## δ-Ni3Sb, with b the longer of the a and b axes
r2SCAN with spin–orbit coupling + Boltzmann transport results
remark: the same calculation in r2SCAN missed its lab check
phonon-limited resistivity at 673 K (along a): 21.5 μΩ cm
phonon-limited resistivity at 673 K (along b): 36.5 μΩ cm
phonon-limited resistivity at 673 K (along c): 28.1 μΩ cm
phonon-limited resistivity at 673 K (averaged over directions): 27.4 μΩ cm

## La1 Pd2 Si2 (#139)
r2SCAN with spin–orbit coupling + Boltzmann transport results
remark: the same calculation in r2SCAN missed its lab check
phonon-limited resistivity at 673 K (along a): 60.6 μΩ cm
phonon-limited resistivity at 673 K (along c): 26.5 μΩ cm
phonon-limited resistivity at 673 K (averaged over directions): 42.4 μΩ cm

## rutile-type IrO2
r2SCAN + Boltzmann transport results
remark: this method missed its lab check
phonon-limited resistivity at 673 K (along a): 25.2 μΩ cm
phonon-limited resistivity at 673 K (along c): 41.9 μΩ cm
phonon-limited resistivity at 673 K (averaged over directions): 29.1 μΩ cm

## YRh2Si2 (I4/mmm)
PBEsol + Boltzmann transport results
remark: the same calculation in r2SCAN missed its lab check
phonon-limited resistivity at 673 K (along a): 53.7 μΩ cm
phonon-limited resistivity at 673 K (along c): 25.3 μΩ cm
phonon-limited resistivity at 673 K (averaged over directions): 39.1 μΩ cm